[Meep, on r²SCAN with the gap of HSE06] Ba3TaNb5Si4O26 in Cm, no. 8: WGP extinction ratio at 193 nm = 47.5 dB, wire-grid polarizer transmittance at 193 nm = 28 %
[Meep, on r²SCAN with the gap of HSE06] LuBiCl6 in R3, no. 146: WGP extinction ratio at 193 nm = 52.0 dB, wire-grid polarizer transmittance at 193 nm = 28 %
[Meep, on r²SCAN] InN in Pa-3, no. 205: WGP extinction ratio at 193 nm = 32.7 dB, wire-grid polarizer transmittance at 193 nm = 28 %
[Meep, on r²SCAN with the gap of HSE06] Fe2GeS4 in Pnma, no. 62: WGP extinction ratio at 193 nm = 36.1 dB, wire-grid polarizer transmittance at 193 nm = 22 %
[Meep, on r²SCAN with the gap of HSE06] RbTaO3 in R3m, no. 160: WGP extinction ratio at 193 nm = 40.8 dB, wire-grid polarizer transmittance at 193 nm = 26 %
[Meep, on r²SCAN] Pd19Pt2Au6O30 in Immm, no. 71: WGP extinction ratio at 193 nm = 28.7 dB, wire-grid polarizer transmittance at 193 nm = 27 %
[Meep, on r²SCAN with the gap of HSE06] cubic KTaO3: WGP extinction ratio at 193 nm = 45.5 dB, wire-grid polarizer transmittance at 193 nm = 28 %
[Meep, on r²SCAN with the gap of HSE06] AgTaO3 in R-3c, no. 167: WGP extinction ratio at 193 nm = 38.7 dB, wire-grid polarizer transmittance at 193 nm = 25 %
[Meep, on r²SCAN with the gap of HSE06] SrBi2O4 in C2/m, no. 12: WGP extinction ratio at 193 nm = 53.7 dB, wire-grid polarizer transmittance at 193 nm = 27 %
[Meep, on r²SCAN+rVV10 with the gap of HSE06] Na3Te2Br in R-3c: WGP extinction ratio at 193 nm = 28.1 dB, wire-grid polarizer transmittance at 193 nm = 28 %
[Meep, on r²SCAN with the gap of HSE06] Ba3Ta2Nb4Si4O26 in Cm, no. 8: WGP extinction ratio at 193 nm = 37.0 dB, wire-grid polarizer transmittance at 193 nm = 29 %
[Meep, on r²SCAN+rVV10 with the gap of HSE06] As2O2S in P21/c, no. 14: WGP extinction ratio at 193 nm = 36.8 dB, wire-grid polarizer transmittance at 193 nm = 27 %
[Meep, on r²SCAN with the gap of G0W0@r²SCAN] CaBi2O4 in P-1, no. 2, gap: G0W0, wavelength: 193, period: 100, width: 30, height: 150: WGP extinction ratio at 193 nm = 40.2 dB, wire-grid polarizer transmittance at 193 nm = 26 %
[Meep, on r²SCAN+rVV10 with the gap of HSE06] Ge3OF4 in P213, no. 198: WGP extinction ratio at 193 nm = 33.5 dB, wire-grid polarizer transmittance at 193 nm = 29 %
[Meep, on r²SCAN with the gap of HSE06] BaLa2S2F4 in I4/mmm, no. 139: WGP extinction ratio at 193 nm = 30.2 dB, wire-grid polarizer transmittance at 193 nm = 28 %
[Meep, on r²SCAN] La8Mg2N9 in R-3m, no. 166: WGP extinction ratio at 193 nm = 37.3 dB, wire-grid polarizer transmittance at 193 nm = 26 %
[Meep, on r²SCAN with the gap of HSE06] Ga11Ti2V11O48 in P1, no. 1: WGP extinction ratio at 193 nm = 54.6 dB
[Meep, on r²SCAN+U] CuPt2O4 in I41/a, no. 88: WGP extinction ratio at 193 nm = 19.9 dB, wire-grid polarizer transmittance at 193 nm = 28 %
[Meep, on r²SCAN with the gap of HSE06] LaN in R3m: WGP extinction ratio at 193 nm = 34.5 dB, wire-grid polarizer transmittance at 193 nm = 25 %
[Meep, on r²SCAN with the gap of HSE06] LuTiTaO6 in Pna21, no. 33: WGP extinction ratio at 193 nm = 31.9 dB, wire-grid polarizer transmittance at 193 nm = 26 %
[Meep, on r²SCAN] ordered CoFe2Te0.5Se2.5 in Pm, no. 6, gap: own, wavelength: 193, period: 100, width: 30, height: 150: WGP extinction ratio at 193 nm = 32.7 dB, wire-grid polarizer transmittance at 193 nm = 28 %
[Meep, on r²SCAN with the gap of HSE06] brannerite-type ZnV2O6 in C2/m, gap: HSE06, wavelength: 193, period: 100, width: 30, height: 150: WGP extinction ratio at 193 nm = 34.0 dB, wire-grid polarizer transmittance at 193 nm = 29 %
[Meep, on r²SCAN with the gap of HSE06] Ni2FeS3 in P-62m: WGP extinction ratio at 193 nm = 36.3 dB, wire-grid polarizer transmittance at 193 nm = 25 %
[Meep, on r²SCAN with the gap of HSE06] LiCuFeSnS4 in I-4, no. 82: WGP extinction ratio at 193 nm = 37.7 dB, wire-grid polarizer transmittance at 193 nm = 24 %